Calculations on BaAu₃Ni₂ (P6/mmm) with r2SCAN yield a shear modulus (Hill average) of 40.52 GPa, a Young's modulus (Hill average) of 108.0 GPa, an elastic constant C11 of 139.9 GPa, an elastic constant C12 of 77.71 GPa, an elastic constant C13 of 91.82 GPa and an elastic constant C33 of 185.0 GPa.

With HSE06, we obtain for SrNi2Pb2 (I4/mmm) a formation energy of -0.19 eV per atom.

With MACE-MPA-0 (machine-learned potential), we obtain for InAl₅As₃Bi₃ (P3m1) a volume of 29.2 Å³ per atom.

With PET-OMAD-S (machine-learned potential), we obtain for Mg₄ZnSeTe₄ (I4̄m2) (lattice fixed to that of Cd₄ZnSeTe₄) an elastic constant C44 of 17.38 GPa, a Poisson's ratio (Hill average) of 0.331, a longitudinal speed of sound in a polycrystal of 3.644 km/s, a transverse speed of sound in a polycrystal of 1.830 km/s and an elastic Debye temperature of 193.1 K.

Calculations on Fr₄HgP₂ (R3̄m) with HSE06 yield a calculated band gap of 0.84 eV.

With MS-B86bl, we obtain for BeZn₃Se₄ (P4̄3m) ([001] axis strained uniaxially by -3%) a calculated band gap of 2.14 eV.

Calculations on YO₂ (P4₂/mnm) with MACE-MPA-0 (machine-learned potential) yield a formation energy of -2.73 eV per atom.

Calculations on MnCo2Al3 (P4/mmm) with MACE-MPA-0 (machine-learned potential) yield a bulk modulus of 142 GPa.

With PBEsol+DMFT, we obtain for V5Ge3 (P63/mcm) (+3% biaxial strain in the (0001) plane) a largest lasting moment of a d shell in the paramagnet of 0.784 μB, a largest instantaneous moment of a d shell of 2.107 μB and a mass enhancement of the quasiparticles of 1.709.

Calculations on WSn₃S₇Te (Pm) with r2SCAN+rVV10 yield a formation energy of -0.42 eV per atom.

With r2SCAN+SOC, we obtain for BaMgZn2 (R3m) a formation energy of -0.15 eV per atom.

With SevenNet-l3i5+D3(BJ) (machine-learned potential), we obtain for C₄H₁₀N₂O₂ (Pnma) (+0.8% equibiaxial strain in (100)) an energy relative to the unstrained cell of 0.173 meV/atom and a mean in-plane stress, positive in tension of 0.359 GPa.

Calculations on Ta₃TiC₂Pb₂ (P3m1) (lattice fixed to that of Ta₃TiC₂Ge₂) with PET-OMat-S (machine-learned potential) yield a shear modulus (Hill average) of 124.5 GPa, a Young's modulus (Hill average) of 327.0 GPa, an elastic constant C11 of 396.1 GPa, an elastic constant C12 of 197.6 GPa, an elastic constant C13 of 251.4 GPa and an elastic constant C33 of 465.4 GPa.

With BLYP, we obtain for MgPdAu₆ (I4/mmm) (-2.4% equibiaxial strain in (001)) a density of states within about 0.2 eV of the Fermi level of 0.277 states/eV per atom.

With TM, we obtain for LiLuS₂ (R3̄m) (-4.5% equibiaxial strain in (0001)) a calculated band gap of 1.38 eV.

With PBEsol, we obtain for Sc₂GaF₉ (P3̄m1) (-3.6% strain along the [0001] axis, no transverse cell relaxation) a calculated smallest direct gap of 6.750 eV.

With PET-OMat-S (machine-learned potential), we obtain for WRu₈ (I4/mmm) a volume of 14.1 Å³ per atom.

Calculations on PbAl₂HfO₆ (Amm2) with WC yield a calculated band gap of 3.43 eV.

Calculations on CaWMnP2 (I-4m2) with MS-PBEl yield a density of states within about 0.2 eV of the Fermi level of 0.520 states/eV per atom, a spin polarisation near the Fermi level of 1.76 % and a largest spin moment on one atom of 2.650 μB.

With WC, we obtain for Lu₃Co₂Zn (P4/mmm) a calculated band gap of 0.00 eV.

With PBEsol+D3(BJ), we obtain for Lu₂CCl₂ (R3̄m) ([11̄00] axis strained uniaxially by +1%) a calculated smallest direct gap of 0.906 eV.

Calculations on PtAuSe2 (P2/m) with r2SCAN+rVV10 yield a density of states within about 0.2 eV of the Fermi level of 0.243 states/eV per atom.

Calculations on C₆H₂Br₂N₂O (P2₁2₁2₁) (pressure: 1 GPa) with r2SCAN+D3(BJ) yield a lowest optical phonon at the zone centre (negative if imaginary) of 20.55 cm⁻¹.

Calculations on Cd₄S₂SeTe (R3m) with PET-OMat-S (machine-learned potential) yield an elastic constant C44 of 28.82 GPa, a Poisson's ratio (Hill average) of 0.312, a longitudinal speed of sound in a polycrystal of 3.846 km/s, a transverse speed of sound in a polycrystal of 2.009 km/s and an elastic Debye temperature of 233.8 K.

With r2SCAN+SOC, we obtain for LaRuIrAsP (C222) a volume of 18.8 Å³ per atom.

Calculations on TiPt₂Al (P4/mmm) (-3% equibiaxial strain in (001)) with vdW-DF3-opt2 (remark: without LO-TO splitting) yield a highest zone-center phonon frequency of 352 cm⁻¹.

Calculations on TaW₂S₄Se₂ (Cm) (applied [100]–[010] shear of +2.25%) with OFR2 yield a density of states within about 0.2 eV of the Fermi level of 0.350 states/eV per atom.

Calculations on Al₅N₃P₂ (I4/mmm) with r2SCAN yield a formation energy of -0.52 eV per atom.

With r2SCAN, we obtain for PtGeO (Pca2₁) a mean electron effective mass of 0.28 electron masses.

With r2SCAN+rVV10, we obtain for Y₂Cu₄As₅ (I4/mmm) a formation energy of -0.68 eV per atom.

With r2SCAN, we obtain for MnP-type IrSi (under biaxial strain of +1.5% in the (001) plane, other dimensions fixed) a mean distance to the nearest neighbour of 2.418 Å, a shortest distance from Ir to its first shell of neighbours of 2.418 Å and a longest distance from Ir to its first shell of neighbours of 2.597 Å.

Calculations on Pd₇Sn₃ (C2/m) (+2% equibiaxial strain in (001)) with HSE03 yield a calculated band gap of 0.00 eV.